Relaxed structures from a DFT study of the reaction O-H* + TiCl4 → O-TiCl3* + HCl (first ligand exchange) on hydroxylated rutile SnO2(110), with 4.7 terminal OH and 4.7 bridging OH per nm²

They can include metastable forms and reference structures, such as a clean host or a free molecule. Learned potentials proposed many of the starting structures, and made any amorphous part.

A slab (Cl3H23O108Sn48Ti), relaxed in r2SCAN+rVV10 with the first 90 atoms held:
183
Lattice="11.7086 0 0 4.0184 10.9974 0 0 0 32.5" pbc="T T F"
H 0.828 0.143 6.004
H 3.453 1.976 6.006
H 6.062 3.806 6
H 8.692 5.643 6.003
H 11.317 7.475 6.007
H 13.927 9.304 6.001
O 2.922 1.295 6.444
O 5.537 3.125 6.444
O 8.164 4.962 6.444
O 10.786 6.794 6.445
O 13.402 8.622 6.445
O 4.319 10.459 6.444
H 6.565 1.755 6.693
H 9.187 3.588 6.692
H 11.807 5.422 6.694
H 2.718 7.256 6.695
H 5.341 9.089 6.694
H 7.963 10.921 6.693
O 7.095 1.01 7.107
O 9.716 2.843 7.107
O 12.337 4.676 7.109
O 3.249 6.51 7.108
O 5.871 8.343 7.108
O 8.492 10.176 7.108
O 9.669 0.12 8.24
O 12.29 1.953 8.241
O 3.202 3.786 8.242
O 5.824 5.619 8.24
O 8.445 7.452 8.241
O 11.066 9.284 8.242
Sn 2.659 1.777 8.392
Sn 5.279 3.61 8.392
Sn 7.901 5.443 8.391
Sn 10.522 7.275 8.392
Sn 13.143 9.109 8.392
Sn 4.056 10.942 8.392
Sn 8.5 1.793 8.464
Sn 11.122 3.626 8.466
Sn 2.034 5.459 8.466
Sn 4.655 7.292 8.465
Sn 7.277 9.125 8.466
Sn 9.898 10.958 8.466
O 4.719 1.633 8.638
O 7.339 3.466 8.635
O 9.961 5.299 8.638
O 12.582 7.132 8.639
O 3.494 8.965 8.635
O 6.116 10.798 8.637
O 7.262 0.776 9.745
O 9.883 2.609 9.745
O 12.504 4.442 9.746
O 3.417 6.274 9.745
O 6.038 8.107 9.745
O 8.659 9.94 9.746
O 11.658 0.071 10.449
O 2.571 1.904 10.45
O 5.192 3.738 10.449
O 7.813 5.571 10.449
O 10.434 7.403 10.45
O 13.055 9.236 10.45
Sn 1.314 0.911 11.747
O 5.114 1.058 11.712
Sn 3.936 2.744 11.747
O 7.735 2.891 11.712
Sn 6.556 4.577 11.747
O 10.356 4.724 11.713
Sn 9.178 6.41 11.747
O 12.977 6.557 11.713
Sn 11.799 8.243 11.747
O 3.89 8.39 11.713
Sn 14.42 10.076 11.748
O 6.511 10.223 11.714
Sn 7.173 0.905 11.802
Sn 9.794 2.737 11.802
Sn 12.415 4.57 11.802
Sn 3.328 6.403 11.802
Sn 5.949 8.236 11.802
Sn 8.57 10.069 11.803
O 9.226 0.759 11.857
O 11.847 2.592 11.857
O 2.76 4.425 11.858
O 5.381 6.258 11.858
O 8.002 8.091 11.858
O 10.623 9.924 11.857
O 2.657 1.782 13.054
O 5.278 3.615 13.054
O 7.899 5.448 13.054
O 10.52 7.281 13.055
O 13.141 9.114 13.055
O 4.054 10.947 13.054
O 7.127 0.967 13.848
O 9.751 2.802 13.848
O 3.279 6.47 13.847
O 5.9 8.304 13.845
O 8.526 10.137 13.847
O 12.37 4.635 13.85
Sn 11.699 0.017 15.104
O 9.646 0.159 15.067
Sn 2.61 1.85 15.101
O 12.266 1.996 15.061
Sn 5.231 3.68 15.098
O 3.175 3.829 15.053
Sn 7.853 5.515 15.098
O 5.797 5.662 15.05
Sn 4.62 7.34 15.149
Sn 10.473 7.347 15.101
O 8.42 7.496 15.051
Sn 7.245 9.177 15.144
Sn 13.093 9.179 15.102
O 11.039 9.326 15.058
Sn 5.843 0.01 15.162
O 4.665 1.694 15.176
Sn 8.468 1.844 15.155
O 7.29 3.529 15.179
Sn 11.091 3.681 15.162
O 9.912 5.363 15.177
Sn 13.71 5.511 15.156
O 12.531 7.195 15.184
O 3.444 9.029 15.192
O 6.065 10.861 15.186
O 7.205 0.852 16.447
O 9.834 2.687 16.447
O 5.973 8.205 16.44
O 12.452 4.541 16.464
O 3.347 6.376 16.456
O 8.583 10.024 16.458
O 5.148 3.783 17.145
O 7.783 5.629 17.147
O 11.64 0.113 17.172
O 2.535 1.951 17.161
O 10.409 7.445 17.16
O 13.022 9.266 17.165
O 5.06 1.104 18.264
O 7.692 2.942 18.253
O 10.318 4.778 18.262
Sn 3.913 2.781 18.436
Sn 6.538 4.603 18.42
Sn 9.154 6.441 18.438
O 12.972 6.63 18.375
O 3.848 8.454 18.366
Sn 14.379 10.127 18.426
O 6.44 10.254 18.365
Sn 1.293 0.959 18.451
Sn 7.124 0.965 18.507
Sn 9.752 2.802 18.507
Sn 12.376 4.639 18.529
O 5.371 6.271 18.528
Sn 3.308 6.461 18.519
Sn 5.917 8.269 18.484
Sn 11.762 8.278 18.45
Sn 8.521 10.13 18.525
O 9.196 0.805 18.593
O 11.836 2.633 18.633
O 7.989 8.121 18.637
O 10.589 9.95 18.623
O 2.745 4.458 18.656
O 11.67 0.038 19.783
O 2.693 1.737 19.804
O 5.314 3.567 19.773
O 7.925 5.407 19.781
O 10.553 7.229 19.803
O 13.081 9.209 19.768
H 3.222 1.003 20.235
H 5.841 2.84 20.218
H 8.445 4.674 20.222
H 11.08 6.484 20.225
O 6.884 1.447 20.45
O 9.5 3.285 20.45
O 12.095 5.095 20.472
O 3.341 6.744 20.548
O 5.707 8.323 20.485
O 8.322 10.638 20.471
H 13.469 8.844 20.592
H 4.215 10.556 20.594
H 6.35 0.776 20.899
H 8.976 2.611 20.908
H 11.554 4.417 20.903
H 2.88 6.023 20.999
H 7.931 9.943 21.017
Ti 4.85 7.695 21.85
Cl 14.775 9.122 22.301
Cl 5.279 5.576 22.453
Cl 6.1 8.643 23.452

A slab (Cl3H23O108Sn48Ti), relaxed in r2SCAN+rVV10 with the first 90 atoms held:
183
Lattice="11.7086 0 0 4.0184 10.9974 0 0 0 32.5" pbc="T T F"
H 0.828 0.143 6.004
H 3.453 1.976 6.006
H 6.062 3.806 6
H 8.692 5.643 6.003
H 11.317 7.475 6.007
H 13.927 9.304 6.001
O 2.922 1.295 6.444
O 5.537 3.125 6.444
O 8.164 4.962 6.444
O 10.786 6.794 6.445
O 13.402 8.622 6.445
O 4.319 10.459 6.444
H 6.565 1.755 6.693
H 9.187 3.588 6.692
H 11.807 5.422 6.694
H 2.718 7.256 6.695
H 5.341 9.089 6.694
H 7.963 10.921 6.693
O 7.095 1.01 7.107
O 9.716 2.843 7.107
O 12.337 4.676 7.109
O 3.249 6.51 7.108
O 5.871 8.343 7.108
O 8.492 10.176 7.108
O 9.669 0.12 8.24
O 12.29 1.953 8.241
O 3.202 3.786 8.242
O 5.824 5.619 8.24
O 8.445 7.452 8.241
O 11.066 9.284 8.242
Sn 2.659 1.777 8.392
Sn 5.279 3.61 8.392
Sn 7.901 5.443 8.391
Sn 10.522 7.275 8.392
Sn 13.143 9.109 8.392
Sn 4.056 10.942 8.392
Sn 8.5 1.793 8.464
Sn 11.122 3.626 8.466
Sn 2.034 5.459 8.466
Sn 4.655 7.292 8.465
Sn 7.277 9.125 8.466
Sn 9.898 10.958 8.466
O 4.719 1.633 8.638
O 7.339 3.466 8.635
O 9.961 5.299 8.638
O 12.582 7.132 8.639
O 3.494 8.965 8.635
O 6.116 10.798 8.637
O 7.262 0.776 9.745
O 9.883 2.609 9.745
O 12.504 4.442 9.746
O 3.417 6.274 9.745
O 6.038 8.107 9.745
O 8.659 9.94 9.746
O 11.658 0.071 10.449
O 2.571 1.904 10.45
O 5.192 3.738 10.449
O 7.813 5.571 10.449
O 10.434 7.403 10.45
O 13.055 9.236 10.45
Sn 1.314 0.911 11.747
O 5.114 1.058 11.712
Sn 3.936 2.744 11.747
O 7.735 2.891 11.712
Sn 6.556 4.577 11.747
O 10.356 4.724 11.713
Sn 9.178 6.41 11.747
O 12.977 6.557 11.713
Sn 11.799 8.243 11.747
O 3.89 8.39 11.713
Sn 14.42 10.076 11.748
O 6.511 10.223 11.714
Sn 7.173 0.905 11.802
Sn 9.794 2.737 11.802
Sn 12.415 4.57 11.802
Sn 3.328 6.403 11.802
Sn 5.949 8.236 11.802
Sn 8.57 10.069 11.803
O 9.226 0.759 11.857
O 11.847 2.592 11.857
O 2.76 4.425 11.858
O 5.381 6.258 11.858
O 8.002 8.091 11.858
O 10.623 9.924 11.857
O 2.657 1.782 13.054
O 5.278 3.615 13.054
O 7.899 5.448 13.054
O 10.52 7.281 13.055
O 13.141 9.114 13.055
O 4.054 10.947 13.054
O 7.125 0.971 13.848
O 9.748 2.801 13.849
O 12.368 4.633 13.847
O 3.285 6.469 13.848
O 5.903 8.301 13.849
O 8.524 10.137 13.848
Sn 11.698 0.016 15.097
O 9.644 0.165 15.052
Sn 2.61 1.847 15.104
O 12.264 1.996 15.059
Sn 5.232 3.684 15.103
O 3.179 3.823 15.064
Sn 7.852 5.515 15.101
O 5.8 5.663 15.059
Sn 10.473 7.345 15.096
O 8.418 7.495 15.055
Sn 13.095 9.181 15.095
O 11.038 9.328 15.052
Sn 5.847 0.01 15.155
O 4.669 1.697 15.194
Sn 8.466 1.843 15.152
O 7.289 3.529 15.186
Sn 11.084 3.675 15.16
O 9.907 5.359 15.174
Sn 13.709 5.508 15.152
O 12.532 7.195 15.179
Sn 4.625 7.347 15.164
O 3.445 9.03 15.175
Sn 7.243 9.176 15.153
O 6.066 10.862 15.182
O 12.446 4.516 16.446
O 3.369 6.342 16.444
O 7.195 0.877 16.458
O 9.807 2.692 16.463
O 5.986 8.211 16.462
O 8.585 10.049 16.453
O 10.391 7.443 17.143
O 13.02 9.302 17.141
O 11.636 0.126 17.152
O 2.545 1.934 17.172
O 5.176 3.777 17.166
O 7.782 5.605 17.161
O 12.935 6.61 18.245
O 3.843 8.439 18.226
O 10.302 4.771 18.265
O 5.083 1.127 18.398
Sn 3.901 2.8 18.431
O 7.662 2.915 18.402
Sn 9.153 6.45 18.438
Sn 11.781 8.268 18.41
Sn 14.406 10.106 18.419
O 6.506 10.299 18.374
Sn 1.279 0.949 18.454
Sn 7.133 0.934 18.518
Sn 9.747 2.799 18.526
Sn 6.533 4.626 18.452
Sn 12.363 4.637 18.506
Sn 3.286 6.466 18.502
Sn 5.902 8.308 18.534
O 10.606 9.926 18.517
Sn 8.546 10.111 18.51
O 11.821 2.622 18.633
O 2.723 4.465 18.602
O 5.368 6.303 18.625
O 7.978 8.119 18.632
O 9.217 0.788 18.658
O 2.617 1.851 19.804
O 5.206 3.713 19.763
O 7.933 5.412 19.804
O 10.556 7.244 19.774
O 13.17 9.088 19.766
O 4.087 10.887 19.792
H 8.464 4.685 20.237
H 11.083 6.517 20.219
H 13.684 8.358 20.219
H 4.615 10.122 20.207
O 12.128 5.128 20.447
O 3.023 6.964 20.44
H 3.045 1.29 20.472
O 9.571 3.322 20.474
O 5.535 8.77 20.453
O 8.552 10.414 20.508
O 7.046 0.834 20.573
H 5.392 3.26 20.621
H 7.8 0.287 20.845
H 11.598 4.457 20.902
H 2.493 6.296 20.9
H 4.981 8.091 20.867
H 9.155 2.639 21.015
Ti 9.497 10.914 21.867
Cl 5.016 2.149 22.298
Cl 11.251 9.58 22.401
Cl 8.208 10.233 23.543

A slab (Cl3H23O108Sn48Ti), relaxed in r2SCAN+rVV10 with the first 90 atoms held:
183
Lattice="11.7086 0 0 4.0184 10.9974 0 0 0 32.5" pbc="T T F"
H 0.828 0.143 6.004
H 3.453 1.976 6.006
H 6.062 3.806 6
H 8.692 5.643 6.003
H 11.317 7.475 6.007
H 13.927 9.304 6.001
O 2.922 1.295 6.444
O 5.537 3.125 6.444
O 8.164 4.962 6.444
O 10.786 6.794 6.445
O 13.402 8.622 6.445
O 4.319 10.459 6.444
H 6.565 1.755 6.693
H 9.187 3.588 6.692
H 11.807 5.422 6.694
H 2.718 7.256 6.695
H 5.341 9.089 6.694
H 7.963 10.921 6.693
O 7.095 1.01 7.107
O 9.716 2.843 7.107
O 12.337 4.676 7.109
O 3.249 6.51 7.108
O 5.871 8.343 7.108
O 8.492 10.176 7.108
O 9.669 0.12 8.24
O 12.29 1.953 8.241
O 3.202 3.786 8.242
O 5.824 5.619 8.24
O 8.445 7.452 8.241
O 11.066 9.284 8.242
Sn 2.659 1.777 8.392
Sn 5.279 3.61 8.392
Sn 7.901 5.443 8.391
Sn 10.522 7.275 8.392
Sn 13.143 9.109 8.392
Sn 4.056 10.942 8.392
Sn 8.5 1.793 8.464
Sn 11.122 3.626 8.466
Sn 2.034 5.459 8.466
Sn 4.655 7.292 8.465
Sn 7.277 9.125 8.466
Sn 9.898 10.958 8.466
O 4.719 1.633 8.638
O 7.339 3.466 8.635
O 9.961 5.299 8.638
O 12.582 7.132 8.639
O 3.494 8.965 8.635
O 6.116 10.798 8.637
O 7.262 0.776 9.745
O 9.883 2.609 9.745
O 12.504 4.442 9.746
O 3.417 6.274 9.745
O 6.038 8.107 9.745
O 8.659 9.94 9.746
O 11.658 0.071 10.449
O 2.571 1.904 10.45
O 5.192 3.738 10.449
O 7.813 5.571 10.449
O 10.434 7.403 10.45
O 13.055 9.236 10.45
Sn 1.314 0.911 11.747
O 5.114 1.058 11.712
Sn 3.936 2.744 11.747
O 7.735 2.891 11.712
Sn 6.556 4.577 11.747
O 10.356 4.724 11.713
Sn 9.178 6.41 11.747
O 12.977 6.557 11.713
Sn 11.799 8.243 11.747
O 3.89 8.39 11.713
Sn 14.42 10.076 11.748
O 6.511 10.223 11.714
Sn 7.173 0.905 11.802
Sn 9.794 2.737 11.802
Sn 12.415 4.57 11.802
Sn 3.328 6.403 11.802
Sn 5.949 8.236 11.802
Sn 8.57 10.069 11.803
O 9.226 0.759 11.857
O 11.847 2.592 11.857
O 2.76 4.425 11.858
O 5.381 6.258 11.858
O 8.002 8.091 11.858
O 10.623 9.924 11.857
O 2.657 1.782 13.054
O 5.278 3.615 13.054
O 7.899 5.448 13.054
O 10.52 7.281 13.055
O 13.141 9.114 13.055
O 4.054 10.947 13.054
O 7.128 0.967 13.848
O 9.752 2.802 13.848
O 3.279 6.47 13.847
O 5.9 8.303 13.845
O 8.526 10.137 13.846
O 12.371 4.635 13.851
O 5.797 5.662 15.05
Sn 11.699 0.017 15.104
O 9.646 0.159 15.068
Sn 2.61 1.85 15.101
O 12.266 1.996 15.061
Sn 5.231 3.68 15.098
O 3.176 3.829 15.053
Sn 7.853 5.514 15.098
Sn 4.62 7.339 15.149
Sn 10.473 7.346 15.1
O 8.42 7.496 15.051
Sn 7.245 9.177 15.144
Sn 13.093 9.178 15.102
O 11.039 9.325 15.058
Sn 5.843 0.01 15.161
O 4.666 1.694 15.176
Sn 8.468 1.844 15.156
O 7.29 3.529 15.179
Sn 11.091 3.68 15.162
O 9.912 5.363 15.176
Sn 13.71 5.51 15.157
O 12.531 7.195 15.183
O 3.444 9.028 15.192
O 6.065 10.861 15.185
O 7.205 0.851 16.446
O 9.835 2.688 16.448
O 5.972 8.206 16.439
O 12.452 4.542 16.464
O 3.347 6.377 16.457
O 8.584 10.024 16.457
O 5.148 3.783 17.145
O 7.783 5.629 17.146
O 11.641 0.112 17.172
O 2.534 1.951 17.161
O 10.411 7.443 17.159
O 13.022 9.264 17.165
O 5.061 1.104 18.264
O 7.691 2.942 18.251
O 10.318 4.777 18.263
Sn 3.913 2.78 18.436
Sn 6.538 4.603 18.42
Sn 9.154 6.441 18.437
O 12.973 6.63 18.378
Sn 11.762 8.278 18.45
O 3.849 8.453 18.369
Sn 14.38 10.126 18.426
O 6.44 10.254 18.363
Sn 1.293 0.959 18.451
Sn 7.124 0.964 18.506
Sn 9.751 2.802 18.509
Sn 12.376 4.638 18.53
O 5.372 6.271 18.527
Sn 3.31 6.46 18.522
Sn 5.918 8.269 18.482
Sn 8.521 10.13 18.525
O 9.196 0.805 18.591
O 11.836 2.633 18.634
O 7.99 8.121 18.634
O 10.589 9.949 18.621
O 2.745 4.458 18.656
O 11.668 0.04 19.781
O 2.693 1.738 19.804
O 5.315 3.566 19.773
O 7.926 5.407 19.78
O 10.553 7.229 19.802
O 13.08 9.209 19.766
H 3.222 1.004 20.236
H 5.842 2.838 20.218
H 8.447 4.673 20.221
H 11.08 6.484 20.225
O 6.888 1.447 20.448
O 9.493 3.284 20.452
O 12.092 5.094 20.472
O 5.718 8.325 20.484
O 8.322 10.637 20.471
O 3.353 6.74 20.552
H 13.464 8.855 20.597
H 4.2 10.569 20.603
H 6.359 0.776 20.903
H 8.963 2.616 20.911
H 11.55 4.416 20.903
H 2.907 6.01 21.004
H 7.932 9.941 21.016
Ti 4.859 7.699 21.847
Cl 14.786 9.141 22.287
Cl 5.311 5.583 22.447
Cl 6.102 8.653 23.452

A slab (Cl3H23O108Sn48Ti), relaxed in r2SCAN+rVV10 with the first 90 atoms held:
183
Lattice="11.7086 0 0 4.0184 10.9974 0 0 0 32.5" pbc="T T F"
H 0.828 0.143 6.003
H 3.453 1.976 6.006
H 6.062 3.806 6
H 8.692 5.643 6.003
H 11.317 7.475 6.007
H 13.927 9.304 6.001
O 2.922 1.295 6.444
O 5.537 3.125 6.444
O 8.164 4.962 6.444
O 10.786 6.794 6.445
O 13.402 8.622 6.445
O 4.319 10.459 6.444
H 6.565 1.755 6.693
H 9.187 3.588 6.692
H 11.807 5.422 6.694
H 2.718 7.256 6.695
H 5.341 9.089 6.694
H 7.963 10.921 6.693
O 7.095 1.01 7.107
O 9.716 2.843 7.107
O 12.337 4.676 7.109
O 3.249 6.51 7.108
O 5.871 8.343 7.108
O 8.492 10.176 7.108
O 9.669 0.12 8.24
O 12.29 1.953 8.241
O 3.202 3.786 8.242
O 5.824 5.618 8.24
O 8.445 7.452 8.241
O 11.066 9.284 8.242
Sn 2.659 1.777 8.392
Sn 5.279 3.61 8.392
Sn 7.901 5.443 8.391
Sn 10.522 7.275 8.392
Sn 13.143 9.109 8.392
Sn 4.056 10.942 8.392
Sn 8.5 1.793 8.464
Sn 11.122 3.626 8.466
Sn 2.034 5.459 8.466
Sn 4.655 7.292 8.465
Sn 7.277 9.125 8.466
Sn 9.898 10.958 8.466
O 4.719 1.633 8.638
O 7.339 3.466 8.635
O 9.961 5.299 8.638
O 12.582 7.132 8.638
O 3.494 8.965 8.635
O 6.116 10.798 8.637
O 7.262 0.776 9.745
O 9.883 2.609 9.745
O 12.504 4.442 9.746
O 3.417 6.274 9.746
O 6.038 8.107 9.745
O 8.659 9.94 9.746
O 11.658 0.071 10.449
O 5.192 3.738 10.449
O 7.813 5.57 10.449
O 2.571 1.904 10.45
O 10.434 7.403 10.45
O 13.056 9.236 10.45
Sn 1.314 0.911 11.747
O 5.114 1.058 11.712
Sn 3.936 2.744 11.747
O 7.735 2.891 11.712
Sn 6.556 4.577 11.747
O 10.356 4.724 11.713
Sn 9.178 6.41 11.747
O 12.977 6.557 11.713
Sn 11.799 8.243 11.747
O 3.89 8.39 11.713
Sn 14.42 10.076 11.748
O 6.511 10.223 11.714
Sn 7.173 0.904 11.802
Sn 9.794 2.737 11.802
Sn 12.415 4.57 11.802
Sn 3.328 6.403 11.802
Sn 5.949 8.236 11.802
Sn 8.57 10.069 11.802
O 9.226 0.759 11.857
O 11.847 2.592 11.857
O 2.76 4.425 11.858
O 5.381 6.258 11.858
O 8.002 8.091 11.858
O 10.623 9.924 11.857
O 2.657 1.782 13.054
O 5.278 3.615 13.054
O 7.899 5.448 13.054
O 10.52 7.28 13.054
O 13.141 9.114 13.054
O 4.054 10.947 13.054
O 7.129 0.971 13.846
O 9.749 2.799 13.848
O 12.373 4.634 13.847
O 3.283 6.468 13.85
O 5.9 8.303 13.846
O 8.521 10.136 13.844
Sn 5.848 0.012 15.144
Sn 11.696 0.014 15.102
O 9.642 0.161 15.058
Sn 2.612 1.849 15.103
O 12.268 1.992 15.067
Sn 5.232 3.682 15.101
O 3.179 3.829 15.061
Sn 7.853 5.512 15.097
O 5.797 5.662 15.053
Sn 10.475 7.347 15.098
O 8.418 7.495 15.05
Sn 7.241 9.172 15.149
Sn 13.095 9.179 15.1
O 11.041 9.328 15.051
O 4.668 1.696 15.184
Sn 8.464 1.843 15.161
O 7.287 3.527 15.175
Sn 11.09 3.677 15.155
O 9.911 5.361 15.179
Sn 13.713 5.513 15.161
O 12.534 7.195 15.176
Sn 4.623 7.343 15.156
O 3.444 9.027 15.182
O 6.066 10.861 15.191
O 9.826 2.684 16.447
O 12.456 4.52 16.446
O 8.594 10.038 16.439
O 7.187 0.859 16.457
O 3.365 6.374 16.463
O 5.969 8.209 16.456
O 7.77 5.614 17.144
O 10.405 7.461 17.147
O 11.626 0.099 17.163
O 2.554 1.945 17.171
O 5.157 3.782 17.161
O 13.032 9.276 17.159
O 7.682 2.937 18.265
O 10.314 4.775 18.253
O 12.94 6.61 18.264
Sn 1.274 0.961 18.425
O 5.043 1.088 18.365
Sn 6.535 4.613 18.436
Sn 9.159 6.435 18.419
Sn 11.776 8.272 18.437
O 3.885 8.462 18.375
Sn 14.384 10.11 18.449
O 6.471 10.286 18.367
Sn 7.124 0.964 18.525
Sn 3.915 2.791 18.451
Sn 9.745 2.797 18.507
Sn 12.374 4.633 18.507
Sn 3.289 6.471 18.529
O 7.993 8.103 18.527
Sn 5.93 8.294 18.52
Sn 8.539 10.101 18.483
O 9.193 0.784 18.621
O 11.817 2.637 18.59
O 2.751 4.466 18.631
O 10.611 9.953 18.634
O 5.367 6.291 18.655
O 11.683 0.044 19.766
O 2.581 1.872 19.78
O 5.314 3.57 19.804
O 7.936 5.4 19.773
O 10.547 7.238 19.781
O 13.174 9.061 19.802
H 5.843 2.837 20.236
H 8.462 4.674 20.219
H 11.065 6.505 20.224
H 13.701 8.318 20.225
O 9.507 3.279 20.45
O 6.927 1.472 20.471
O 12.124 5.109 20.451
O 3.01 6.926 20.472
O 5.962 8.581 20.549
O 8.338 10.15 20.485
H 2.797 1.407 20.605
H 4.382 10.68 20.592
H 8.971 2.609 20.899
H 11.605 4.431 20.908
H 2.472 6.247 20.905
H 6.534 0.776 21.017
H 5.509 7.855 21
Ti 7.474 9.531 21.849
Cl 5.701 10.981 22.286
Cl 7.893 7.411 22.455
Cl 8.723 10.474 23.453

A slab (Cl3H23O108Sn48Ti), relaxed in r2SCAN+rVV10 with the first 90 atoms held:
183
Lattice="11.7086 0 0 4.0184 10.9974 0 0 0 32.5" pbc="T T F"
H 0.828 0.143 6.003
H 3.453 1.976 6.006
H 6.062 3.806 6
H 8.692 5.643 6.003
H 11.317 7.475 6.007
H 13.927 9.304 6.001
O 2.922 1.295 6.444
O 5.537 3.125 6.444
O 8.164 4.962 6.444
O 10.786 6.794 6.445
O 13.402 8.622 6.445
O 4.319 10.459 6.444
H 6.565 1.755 6.693
H 9.187 3.588 6.692
H 11.807 5.422 6.694
H 2.718 7.256 6.695
H 5.341 9.089 6.694
H 7.963 10.921 6.693
O 7.095 1.01 7.107
O 9.716 2.843 7.107
O 12.337 4.676 7.109
O 3.249 6.51 7.108
O 5.871 8.343 7.108
O 8.492 10.176 7.108
O 9.669 0.12 8.24
O 12.29 1.953 8.241
O 3.202 3.786 8.242
O 5.824 5.618 8.24
O 8.445 7.452 8.241
O 11.066 9.284 8.242
Sn 2.659 1.777 8.392
Sn 5.279 3.61 8.392
Sn 7.901 5.443 8.391
Sn 10.522 7.275 8.392
Sn 13.143 9.109 8.392
Sn 4.056 10.942 8.392
Sn 8.5 1.793 8.464
Sn 11.122 3.626 8.466
Sn 2.034 5.459 8.466
Sn 4.655 7.292 8.465
Sn 7.277 9.125 8.466
Sn 9.898 10.958 8.466
O 4.719 1.633 8.638
O 7.339 3.466 8.635
O 9.961 5.299 8.638
O 12.582 7.132 8.638
O 3.494 8.965 8.635
O 6.116 10.798 8.637
O 7.262 0.776 9.745
O 9.883 2.609 9.745
O 12.504 4.442 9.746
O 3.417 6.274 9.746
O 6.038 8.107 9.745
O 8.659 9.94 9.746
O 11.658 0.071 10.449
O 5.192 3.738 10.449
O 7.813 5.57 10.449
O 2.571 1.904 10.45
O 10.434 7.403 10.45
O 13.056 9.236 10.45
Sn 1.314 0.911 11.747
O 5.114 1.058 11.712
Sn 3.936 2.744 11.747
O 7.735 2.891 11.712
Sn 6.556 4.577 11.747
O 10.356 4.724 11.713
Sn 9.178 6.41 11.747
O 12.977 6.557 11.713
Sn 11.799 8.243 11.747
O 3.89 8.39 11.713
Sn 14.42 10.076 11.748
O 6.511 10.223 11.714
Sn 7.173 0.904 11.802
Sn 9.794 2.737 11.802
Sn 12.415 4.57 11.802
Sn 3.328 6.403 11.802
Sn 5.949 8.236 11.802
Sn 8.57 10.069 11.802
O 9.226 0.759 11.857
O 11.847 2.592 11.857
O 2.76 4.425 11.858
O 5.381 6.258 11.858
O 8.002 8.091 11.858
O 10.623 9.924 11.857
O 2.657 1.782 13.054
O 5.278 3.615 13.054
O 7.899 5.448 13.054
O 10.52 7.28 13.054
O 13.141 9.114 13.054
O 4.054 10.947 13.054
O 7.128 0.967 13.848
O 9.752 2.801 13.848
O 3.279 6.47 13.847
O 5.9 8.304 13.845
O 8.526 10.137 13.846
O 12.37 4.635 13.85
O 5.797 5.662 15.05
Sn 11.699 0.017 15.104
O 9.646 0.159 15.067
Sn 2.61 1.85 15.101
O 12.266 1.996 15.061
Sn 5.231 3.68 15.098
O 3.176 3.829 15.053
Sn 7.853 5.514 15.098
Sn 4.62 7.339 15.149
Sn 10.473 7.346 15.1
O 8.42 7.496 15.051
Sn 7.245 9.177 15.144
Sn 13.093 9.178 15.102
O 11.039 9.325 15.058
Sn 5.843 0.01 15.161
O 4.666 1.694 15.176
Sn 8.468 1.844 15.156
O 7.29 3.529 15.179
Sn 11.091 3.68 15.161
O 9.912 5.363 15.177
Sn 13.71 5.51 15.156
O 12.531 7.195 15.183
O 3.445 9.028 15.191
O 6.065 10.861 15.185
O 7.205 0.851 16.447
O 9.835 2.687 16.447
O 5.973 8.205 16.439
O 12.452 4.541 16.464
O 3.347 6.376 16.456
O 8.584 10.024 16.457
O 5.149 3.783 17.145
O 7.783 5.629 17.147
O 11.64 0.113 17.172
O 2.535 1.951 17.161
O 10.41 7.444 17.159
O 13.022 9.265 17.164
O 5.061 1.104 18.264
O 7.692 2.942 18.252
O 10.318 4.777 18.263
Sn 3.913 2.781 18.436
Sn 6.538 4.603 18.42
Sn 9.155 6.44 18.437
O 12.972 6.63 18.376
Sn 11.762 8.278 18.45
O 3.849 8.453 18.367
Sn 14.38 10.126 18.425
O 6.44 10.254 18.364
Sn 1.293 0.959 18.451
Sn 7.124 0.965 18.507
Sn 9.752 2.802 18.508
Sn 12.376 4.638 18.529
O 5.371 6.271 18.528
Sn 3.309 6.461 18.52
Sn 5.918 8.269 18.483
Sn 8.521 10.13 18.525
O 9.196 0.805 18.592
O 11.837 2.633 18.633
O 7.989 8.121 18.635
O 10.589 9.95 18.622
O 2.745 4.458 18.656
O 11.669 0.039 19.781
O 2.693 1.737 19.804
O 5.315 3.566 19.773
O 7.926 5.406 19.781
O 10.553 7.229 19.802
O 13.081 9.209 19.767
H 3.222 1.003 20.235
H 5.842 2.839 20.218
H 8.445 4.673 20.223
H 11.081 6.484 20.225
O 6.885 1.447 20.45
O 9.498 3.281 20.451
O 12.096 5.095 20.472
O 3.344 6.745 20.549
O 5.713 8.322 20.484
O 8.322 10.638 20.471
H 13.468 8.851 20.595
H 4.202 10.565 20.601
H 6.352 0.776 20.9
H 8.974 2.607 20.908
H 11.556 4.417 20.904
H 2.883 6.023 21
H 7.929 9.942 21.016
Ti 4.853 7.695 21.847
Cl 14.78 9.135 22.29
Cl 5.297 5.578 22.443
Cl 6.095 8.646 23.454
